Compound & Space group & System & Functional & Calculated energy band gap [eV] & measured \\
\hline
Mg2InCuAl3Ge2 & Amm2 & - & HSE12s & 0.00 & - \\
beryllium cadmium telluride (BeCd$_{4}$Te$_{5}$) & Imm2 & - & DFT-HSE06 & 1.79 & - \\
O$_{2}$Si & C2/m & - & DFT-HSE06 & 8.00 & O2Si (amorphous, fused silica): band gap 9.0 eV (298 K) \\
SrAuAg & P-6m2 & (11-20) surface, 4.7 Å film & DFT (LDA) & 0.00 & - \\
beta-CoHO$_{2}$ & - & (10$\bar{1}$0) face, 6.6 Å thick film & DFT (LDA) & 0.00 & - \\
intermetallic Mo$_{3}$Cr$_{4}$ & I4/mmm & (110) face, 10.5 Å thick film & DFT-HSE06 & 0.00 & - \\
HgS$_{2}$SeZn$_{2}$ & R3m & (11$\bar{2}$0) face, 5.9 Å thick film & DFT (LDA) & 1.92 & - \\
Pt2Sn3 & R-3c & (10-11) surface, 11.1 Å film & SG4 & 0.00 & - \\